1. Ba<sub>2</sub>SrHf<sub>3</sub>O<sub>9</sub> (P4/mmm, No. 123): SevenNet-0 (machine-learned potential) polycrystalline shear modulus in the Voigt-Reuss-Hill approximation 96.85 GPa, E<sub>VRH</sub> 242.8 GPa, polycrystalline Poisson's ratio ν (Hill average) 0.253, longitudinal acoustic velocity (polycrystalline average) 6.095 km/s, transverse elastic wave velocity in the polycrystal 3.504 km/s, θ<sub>D</sub> from the mean sound velocity 473.8 K
2. GeWO<sub>5</sub> (Amm2, No. 38): PET-OMat-S (machine-learned potential) polycrystalline shear modulus in the Voigt-Reuss-Hill approximation 77.13 GPa, E<sub>VRH</sub> 200.4 GPa
3. zirconium diselenide (P2<sub>1</sub>/c, No. 14): rVV10 polycrystalline shear modulus in the Voigt-Reuss-Hill approximation 27.78 GPa, E<sub>VRH</sub> 70.44 GPa, polycrystalline Poisson's ratio ν (Hill average) 0.268, longitudinal acoustic velocity (polycrystalline average) 3.932 km/s, transverse elastic wave velocity in the polycrystal 2.214 km/s
4. CoCuAl<sub>2</sub> (R3m, No. 160): EAM (force field) (remark: doubtful: it relaxed to a cell whose proportions differ from the given one's by over 8%) polycrystalline shear modulus in the Voigt-Reuss-Hill approximation 34.78 GPa, E<sub>VRH</sub> 92.19 GPa, elastic constant C<sub>11</sub> 138.1 GPa, elastic constant C<sub>12</sub> 63.06 GPa, elastic constant C<sub>13</sub> 57.94 GPa, elastic constant C<sub>33</sub> 158.2 GPa
5. TiSn<sub>2</sub>SSe<sub>5</sub> (P3m1, No. 156): LDA polycrystalline shear modulus in the Voigt-Reuss-Hill approximation 22.92 GPa, E<sub>VRH</sub> 57.88 GPa, elastic constant C<sub>11</sub> 123.4 GPa, elastic constant C<sub>12</sub> 32.79 GPa, elastic constant C<sub>13</sub> 20.49 GPa, elastic constant C<sub>33</sub> 37.14 GPa
6. Al<sub>8</sub>P<sub>3</sub>NAs<sub>4</sub> (R3m, No. 160): MACE-MPA-0 (machine-learned potential) polycrystalline shear modulus in the Voigt-Reuss-Hill approximation 34.10 GPa, E<sub>VRH</sub> 90.51 GPa, elastic constant C<sub>11</sub> 137.6 GPa, elastic constant C<sub>12</sub> 64.24 GPa, elastic constant C<sub>13</sub> 57.76 GPa, elastic constant C<sub>33</sub> 151.6 GPa
7. ScBi2FeO6 (R3): SevenNet-0 (machine-learned potential) polycrystalline shear modulus in the Voigt-Reuss-Hill approximation 39.58 GPa, E<sub>VRH</sub> 101.8 GPa, elastic constant C<sub>11</sub> 161.5 GPa, elastic constant C<sub>12</sub> 79.01 GPa, elastic constant C<sub>13</sub> 36.47 GPa, elastic constant C<sub>33</sub> 113.4 GPa
8. TaSiC<sub>2</sub> (P3m1, No. 156), P3m1 configuration, 38% heteroatomic pairs: PET-OMAD-S (machine-learned potential) polycrystalline shear modulus in the Voigt-Reuss-Hill approximation 87.68 GPa, E<sub>VRH</sub> 229.9 GPa, elastic constant C<sub>11</sub> 357.5 GPa, elastic constant C<sub>12</sub> 106.2 GPa, elastic constant C<sub>13</sub> 134.1 GPa, elastic constant C<sub>33</sub> 366.0 GPa
9. Ga2InAsSb2 (Imm2): PET-OMat-S (machine-learned potential) polycrystalline shear modulus in the Voigt-Reuss-Hill approximation 26.35 GPa, E<sub>VRH</sub> 66.26 GPa, polycrystalline Poisson's ratio ν (Hill average) 0.257, H<sub>V</sub> (empirical estimate) 3.980 GPa, longitudinal acoustic velocity (polycrystalline average) 3.891 km/s, transverse elastic wave velocity in the polycrystal 2.225 km/s
10. KNaGa2O4 (P1): SevenNet-0 (machine-learned potential) polycrystalline shear modulus in the Voigt-Reuss-Hill approximation 48.86 GPa, E<sub>VRH</sub> 128.2 GPa, highest Γ-point phonon frequency of the simulation cell 546.5 cm-1, total energy with respect to the C2/m-ordered phase 0.780 meV/atom, polycrystalline Poisson's ratio ν (Hill average) 0.312, longitudinal acoustic velocity (polycrystalline average) 6.202 km/s
11. PbTiO3 (Pm-3m), on the lattice of BaTiO3: PBEsol polycrystalline shear modulus in the Voigt-Reuss-Hill approximation 85.21 GPa, E<sub>VRH</sub> 215.6 GPa, elastic constant C<sub>11</sub> 252.1 GPa, elastic constant C<sub>12</sub> 103.3 GPa, elastic constant C<sub>44</sub> 93.29 GPa [experimental value: unstrained PbTiO3 (P4mm): Young's modulus = 81 GPa (298 K); unstrained PbTiO3 (cubic paraelectric, Pm-3m): C11 = 234 GPa (783 K), C44 = 62 GPa (783 K)]
12. Ni<sub>3</sub>Au<sub>3</sub>Sn<sub>2</sub> (Pmm2, No. 25): MACE-MPA-0 (machine-learned potential) polycrystalline shear modulus in the Voigt-Reuss-Hill approximation 15.36 GPa, E<sub>VRH</sub> 43.98 GPa